Calculated properties

Crystal  System  Method  Remark  log10 of the first-order rate constant in s⁻¹ for barrier crossing from the adsorbed state at 100 °C  log10 of the first-order rate constant in s⁻¹ for barrier crossing from the adsorbed state at 200 °C  log10 of the first-order rate constant in s⁻¹ for barrier crossing from the adsorbed state at 300 °C  log10 of the first-order rate constant in s⁻¹ for barrier crossing from the adsorbed state at 400 °C
(101) surface of α-cristobalite SiO2 with 4.9 Q³ silanols per nm²  reaction OH* + tBuOH → OtBu* + H2O (surface group's replacement), 1.63 nm² cell  transition-state theory on RPBE//r2SCAN+rVV10  not checked against measurements  -12.8  -7.4  -3.9  -1.4